When H* on EtCp-precovered Ru(0001) (2.5 EtCp/nm²) (1.59 nm² cell) is calculated with optB88-vdW//rev-vdW-DF2 (remark: the same calculation in rev-vdW-DF2 missed its lab check on clean surfaces), the formation energy relative to H₂(g) is -0.47 eV.
We ran rev-vdW-DF2 on CHCHCHC on Rh(111) with 3.0 preadsorbed I atoms per nm² (1.01 nm² cell) (remark: this method missed its lab check on clean surfaces) and found that its formation energy referenced to gas-phase CH₄ and H₂ is 3.89 eV and its change in adsorption energy relative to the clean surface (positive = weaker binding) is 0.19 eV.
We ran optB88-vdW//rev-vdW-DF2 on SiN(C(CH₃)(NCH₃))(CH₃) adsorbed on Ni/Si-terminated NiSi(111) (remark: the same calculation in rev-vdW-DF2 missed its lab check) and found that its formation energy relative to CH₄(g), NH₃(g), SiH₄(g) and H₂(g) is 2.05 eV.
We ran DFT-HSE06 on fluorine interstitial in low-density a-InGaZnO₄ with a density of 5.53 g cm⁻³ (mean over sites, Fermi level at the conduction band minimum, against ½F2) (remark: a learned potential made the glass; not checked against measurements) and found that its formation energy of the defect in the -1 charge state is -3.38 eV.
When Ir(hfac)(CO) adsorbed on Ir(211) (hfac: hexafluoroacetylacetonate) is calculated with rev-vdW-DF2 (remark: this method missed its lab check), the formation energy referenced to solid Ir and gas-phase CH₄, H₂O, HF and H₂ is 8.90 eV.
We ran RPBE//rev-vdW-DF2 on MoF on Mo(110) with 10.7 preadsorbed F atoms per nm² (1.12 nm² cell) (remark: the same calculation in rev-vdW-DF2 missed its lab check on clean surfaces; the layer rearranges into a higher form than its reference, and a lower one may exist; the layer has a lower arrangement that the search missed) and found that its formation energy relative to Mo(s), HF(g) and H₂(g) is 0.41 eV and its change in adsorption energy relative to the clean surface (positive = weaker binding) is 0.76 eV.
We ran RPBE//rev-vdW-DF2 on adsorbed Mo(NH)I₄ on β-phase Mo₂N(001) with a mixed Mo–N termination (remark: the same calculation in rev-vdW-DF2 missed its lab check; a pose with a barely broken bond is lower; close to its periodic image, so may depend on the cell's size; some starts fell apart, so it may be short-lived) and found that its ΔE_f [Mo(s), HI(g), NH₃(g), H₂(g) reference] is -4.66 eV.
We ran DFT-HSE06 on one added water molecule (whole or as two hydroxyls) in amorphous In-Zn oxide (In:Zn = 2:1) (at a site beside a void where it rests at charge 0 as two hydroxyls, with O bonded to In at 2.20 Å, In at 2.31 Å, In at 2.40 Å, and O bonded to Zn at 2.02 Å, In at 2.26 Å, Fermi level at the conduction band minimum, against water vapour) (remark: a learned potential made the glass; not checked against measurements, and a related check on crystals missed; without dispersion; one site in one model) and found that its formation energy of the defect in the 0 charge state is -1.22 eV.
We ran HISS on interstitial fluorine in amorphous indium gallium zinc oxide (In:Ga:Zn = 4:2:3) (at a site where it rests at charge -1 as a fluoride ion, with F bonded to Ga at 2.14 Å, In at 2.16 Å, Fermi level at the conduction band minimum, against ½F2) (remark: a learned potential made the glass; not checked against measurements; one site in one model) and found that its formation energy of the defect in the -1 charge state is -4.13 eV.
We ran RPBE//rev-vdW-DF2 on SiCl₂CH₂CHCH₂ on Co/Si-terminated CoSi(100) (remark: the same calculation in rev-vdW-DF2 missed its lab check) and found that its formation energy relative to CH₄(g), SiH₄(g), HCl(g) and H₂(g) is 0.80 eV.
We ran rev-vdW-DF2 on SiBr₂CH₃ on the Si-terminated (101̄2) surface of NbSi₂ (remark: this method missed its lab check; some starts fell apart, so it may be short-lived) and found that its formation energy relative to CH₄(g), SiH₄(g), HBr(g) and H₂(g) is -2.43 eV.
When CH₂C(CH)NC(CH₃)NC(CH₂)CH₂ on δ-Ni₂Si(100), Ni-terminated, in the b < a < c axis setting is calculated with RPBE//rev-vdW-DF2 (remark: the same calculation in rev-vdW-DF2 missed its lab check), the reaction energy to form it from the gases CH₄, NH₃ and H₂ is 11.78 eV.
We ran RPBE//rev-vdW-DF2 on CH₃N(CH)CH₂CN(CH₃)CH₃* on Co(0001) (remark: the same calculation in rev-vdW-DF2 missed its lab check) and found that its reaction energy to form it from the gases CH₄, NH₃ and H₂ is 9.36 eV.
When the O-site N dopant in amorphous InGaZnO (In/Ga/Zn = 5/1/6) (at an O site originally bonded to Zn at 2.02 Å, Zn at 2.03 Å, In at 2.17 Å, In at 2.19 Å, Fermi level at the conduction band minimum, against ½N2 and ½O2) is calculated with DD-PBE0 (remark: a learned potential made the glass; not checked against measurements, and a related check on crystals missed; a single hole may be bound too weakly; one site in one model), the formation energy of the defect in the 0 charge state is 4.73 eV.
When c-CH(SiI₂)CHCHCHCH adsorbed on the Si-terminated h-MoSi₂(101̄1) surface is calculated with RPBE//rev-vdW-DF2 (remark: the same calculation in rev-vdW-DF2 missed its lab check; the surface itself rearranges; some starts fell apart, so it may be short-lived), the formation energy relative to HI(g), SiH₄(g), CH₄(g) and H₂(g) is 5.47 eV.
We ran DFT-HSE06 on an interstitial N₂ molecule in a-GaZnO with Ga:Zn = 1:5 (at a site beside a void where it rests at charge 0 as an N2 molecule, with N bonded to no metal, and N bonded to no metal, Fermi level at the conduction band minimum, against N2 gas) (remark: a learned potential made the glass; not checked against measurements; without dispersion; one site in one model) and found that its formation energy of the defect in the 0 charge state is 0.85 eV.
When N_O in amorphous Ga-Zn oxide (Ga:Zn = 2:1) (at an O site originally bonded to Ga at 1.89 Å, Ga at 1.93 Å, Ga at 1.96 Å, Fermi level at the conduction band minimum, against ½N2 and ½O2) is calculated with HISS (remark: a learned potential made the glass; not checked against measurements, and a related check on crystals missed; one site in one model; includes a lasting rearrangement of the glass), the formation energy of the defect in the +1 charge state is 6.72 eV and the formation energy of the defect in the -1 charge state is 2.74 eV.
We ran RPBE//rev-vdW-DF2 on cyclo[CCCH2CHCHCHCHCH2] adsorbed on Al/Ir-terminated IrAl(110) (remark: the same calculation in rev-vdW-DF2 missed its lab check) and found that its formation energy referenced to gas-phase CH₄ and H₂ is 10.19 eV.
We ran DFT-r2SCAN on an interstitial N2 molecule in amorphous In-Ga-Zn oxide (In:Ga:Zn = 2:1:3) (mean over sites beside voids, Fermi level at the conduction band minimum, against N2 gas) (remark: a learned potential made the glass; not checked against measurements; without dispersion) and found that its formation energy of the defect in the 0 charge state is 1.39 eV.
When CH₃NH on the Si-terminated (110) surface of Mo₃Si is calculated with r²SCAN+rVV10//rev-vdW-DF2 (remark: the same calculation in rev-vdW-DF2 missed its lab check), the reaction energy to form it from the gases CH₄, NH₃ and H₂ is 0.06 eV.
We ran rev-vdW-DF2 on CH₃CHCH on N/Ti-terminated TiN(100) (remark: this method missed its lab check) and found that its formation energy referenced to gas-phase CH₄ and H₂ is 3.13 eV.
We ran HSE06 (relaxed in HSE06) on the O-site F dopant in amorphous InGaZnO (In/Ga/Zn = 3/1/2) (at an O site originally bonded to Zn at 1.94 Å, Ga at 1.95 Å, Zn at 2.06 Å, In at 2.24 Å, Fermi level at the conduction band minimum, against ½F2 and ½O2) (remark: a learned potential made the glass; not checked against measurements; one site in one model; may include the glass's own relaxation; includes a lasting rearrangement of the glass) and found that its formation energy of the defect in the -1 charge state is 2.21 eV.